Formula	Case	Method	Remark	Al 2p3/2 core-level binding energy relative to EF (calibrated against one experimental peak) [eV]	XPS chemical shift of Al 2p3/2 from the substrate component [eV]
clean Al(111)	surface Al atom (bonded to 9 Al, and to C of the adsorbate; 0.1 Å above the adsorbate-free surface's top heavy atom) beside the adsorbed product of the step CoCp(CO)2 → Co(C5H5)(CO)* + CO*, adsorbed at an areal density of 0.91/nm²	PBEsol ΔSCF on r2SCAN+rVV10 geometries	its lab check passed, but had no case like this; the product may have lower forms	72.90	0.25